First-principles data

compound; symmetry; theory; volume [Å³/atom]
SiGe7; P-43m; Tersoff (force field); 22.3